Ga7P4As3 (#146), (0001) plane strained biaxially by +1%, remaining dimensions unchanged; PET-MAD-S 1.6 (machine-learned potential); strain energy 2.424 meV per atom; ⟨σ_∥⟩ (tension positive) 1.748 GPa
ordered Sn0.25Ge0.75Te (#6), ε_biax = -3% in the (001) plane; rev-vdW-DF2; strain energy 13.58 meV per atom; ⟨σ_∥⟩ (tension positive) -2.576 GPa
TiWO5 (Pmc21), -2% biaxial strain in the (001) plane; PET-OMAD-S (machine-learned potential); strain energy 1.901 meV per atom; ⟨σ_∥⟩ (tension positive) -0.982 GPa
Mo3ReS8 (#187), (0001) plane strained biaxially by +3%, remaining dimensions unchanged; PBE+D3(BJ); strain energy 18.70 meV per atom; ⟨σ_∥⟩ (tension positive) 5.711 GPa
Fe3PtPdNi (#38), -1.6% uniaxial deformation along [100]; SevenNet-0 (machine-learned potential); strain energy 1.701 meV per atom; applied uniaxial stress (σ > 0 for tension) -2.690 GPa
KCu2NbSe4 (Ama2), -2.4% biaxial strain in the (001) plane, other dimensions held; PBE; strain energy 4.640 meV per atom; ⟨σ_∥⟩ (tension positive) -1.122 GPa
Sn3SiC4 (P-43m), +0.5% biaxial strain in the (001) plane; PET-OMat-S (machine-learned potential); strain energy 0.583 meV per atom; ⟨σ_∥⟩ (tension positive) 1.255 GPa
Be2Zn3S3Se2 (#160), (0001) plane strained biaxially by -2.25%, remaining dimensions unchanged; PBEsol; strain energy 11.67 meV per atom; ⟨σ_∥⟩ (tension positive) -4.538 GPa
ordered Ge0.5Si0.5O2 (#9), ε_biax = -1.6% in the (001) plane; PBE; strain energy 2.070 meV per atom; ⟨σ_∥⟩ (tension positive) -1.123 GPa
ScAlO3 (#161), ε_biax = +3% in the (0001) plane; MACE-MPA-0 (machine-learned potential); strain energy 24.82 meV per atom; ⟨σ_∥⟩ (tension positive) 12.85 GPa
trigonal Te (P3121), -0.5% biaxial strain in the (10-10) plane; LDA; strain energy 0.333 meV per atom; ⟨σ_∥⟩ (tension positive) -0.358 GPa
rutile NiF2, +1.6% uniaxial deformation along [110]; PET-OMat-S (machine-learned potential); strain energy 1.583 meV per atom; applied uniaxial stress (σ > 0 for tension) 2.703 GPa
CaCH2O3Cl (C2/m), +2% biaxial strain in the (001) plane, other dimensions held; PBE; strain energy 3.307 meV per atom; ⟨σ_∥⟩ (tension positive) 2.439 GPa
19H-SiC, ε_biax = +2.25% in the (11-20) plane; CHGNet 0.3.0+D3(BJ) (machine-learned potential); strain energy 9.816 meV per atom; ⟨σ_∥⟩ (tension positive) 6.994 GPa
InGa2AlO6 (R3), -3% uniaxial strain along [1-100]; PBEsol; strain energy 8.030 meV per atom; applied uniaxial stress (σ > 0 for tension) -8.293 GPa
CsSnBr2I (#38), under uniaxial strain of +2% in the [001] direction, other dimensions fixed; PBEsol; strain energy 1.714 meV per atom; applied uniaxial stress (σ > 0 for tension) 0.684 GPa
ordered Sn0.1Si0.4Ge0.5 (#119), +0.5% uniaxial deformation along [110]; LDA; strain energy 0.184 meV per atom; applied uniaxial stress (σ > 0 for tension) 0.543 GPa
wurtzite InN (P63mc), -4.5% biaxial strain in the (10-10) plane; PBE+D3(BJ); strain energy 42.52 meV per atom; ⟨σ_∥⟩ (tension positive) -9.507 GPa
Ca2AgSn (#38), ε_biax = +1.2% in the (100) plane; revPBE; strain energy 1.496 meV per atom; ⟨σ_∥⟩ (tension positive) 0.737 GPa
ordered Cd0.2Mg0.8O (#119), ε_biax = -1.6% in the (001) plane; PET-OMat-S (machine-learned potential); strain energy 2.188 meV per atom; ⟨σ_∥⟩ (tension positive) -1.747 GPa
ordered AgAlSe0.5S1.5 (#5), ε_biax = +1.5% in the (001) plane; LDA (remark: doubtful: it includes the strain energy of another functional's geometry); strain energy 3.711 meV per atom
Al3PAs2 (#119), -0.75% uniaxial deformation along [100]; PBE; strain energy 0.446 meV per atom; applied uniaxial stress (σ > 0 for tension) -0.848 GPa
LiPF6 (#148), ε_biax = +1% in the (0001) plane; PBE+D4; strain energy -0.224 meV per atom; ⟨σ_∥⟩ (tension positive) 0.341 GPa
SmMn2Si2 (I4/mmm), -2% biaxial strain in the (001) plane; MACE-MPA-0 (machine-learned potential); strain energy 7.679 meV per atom; ⟨σ_∥⟩ (tension positive) -3.896 GPa
MgCd3Zn2S6 (#156), under uniaxial strain of +1.5% in the [1-100] direction, other dimensions fixed; PET-OMat-S (machine-learned potential); strain energy 1.383 meV per atom; applied uniaxial stress (σ > 0 for tension) 1.239 GPa
VTiSi2 (#65), +3% uniaxial deformation along [001]; LDA (remark: doubtful); strain energy 5.325 meV per atom
wurtzite MgTe, ε_biax = -1.2% in the (0001) plane; PET-MAD-S 1.6 (machine-learned potential); strain energy 1.882 meV per atom; ⟨σ_∥⟩ (tension positive) -0.727 GPa
ordered Ba0.5Sr0.5TiO3 (#107), -1% uniaxial deformation along [100]; rigid-ion Morse (force field) (remark: doubtful); strain energy 0.956 meV per atom; applied uniaxial stress (σ > 0 for tension) -2.481 GPa
B2NP (#160), (0001) plane strained biaxially by +2%, remaining dimensions unchanged; PBE; strain energy 11.14 meV per atom; ⟨σ_∥⟩ (tension positive) 9.635 GPa
ordered Si0.25Ge0.75 (#115), (001) plane strained biaxially by +3.6%, remaining dimensions unchanged; PBEsol; strain energy 29.19 meV per atom; ⟨σ_∥⟩ (tension positive) 5.248 GPa
ordered CuS0.5Se0.5 (#156), ε_biax = +2% in the (0001) plane; PET-OMat-S (machine-learned potential); strain energy 8.067 meV per atom; ⟨σ_∥⟩ (tension positive) 3.373 GPa
alpha-quartz GeO2 (P3121), -1.2% biaxial strain in the (0001) plane; LDA; strain energy 1.099 meV per atom; ⟨σ_∥⟩ (tension positive) -0.903 GPa